Simulation summary

1. orthorhombic FeIr (space group #62): DFT-r2SCAN magnetic moment 0.00 Bohr magnetons per atom
2. tetragonal KEuCu2F8 (space group #97): DFT-r2SCAN magnetic moment 0.67 Bohr magnetons per atom
3. tetragonal Fe2NiCu (space group #99): DFT-r2SCAN magnetic moment 1.54 Bohr magnetons per atom
4. tetragonal TaCrPt2 (space group #123): DFT-r2SCAN magnetic moment 0.57 Bohr magnetons per atom
5. orthorhombic FrGdZnSe3 (space group #63): r²SCAN+rVV10 magnetic moment 0.00 Bohr magnetons per atom
6. orthorhombic CsLa2Cl8 (space group #65): r²SCAN+rVV10 magnetic moment 0.00 Bohr magnetons per atom
7. monoclinic NiGa2Cl8 (space group #15): r²SCAN+U+rVV10 magnetic moment 0.00 Bohr magnetons per atom
8. NaCuPdF6 (space group P42nm): DFT-r2SCAN magnetic moment 0.00 Bohr magnetons per atom